Computed values

We ran r²SCAN on Al8Ni4Hf [I4/mmm, no. 139] and found that its theoretical band gap including spin-orbit coupling is 0.00 eV.

When Pt9CrMg2 [P4/mmm, no. 123] is calculated with r²SCAN, the theoretical band gap including spin-orbit coupling is 0.00 eV.

When Sn5Te4Se [I4/mmm] is calculated with HSE, the theoretical band gap including spin-orbit coupling is 0.11 eV.

We ran r²SCAN on Au2MgSc [Fm-3m, no. 225] and found that its theoretical band gap including spin-orbit coupling is 0.00 eV.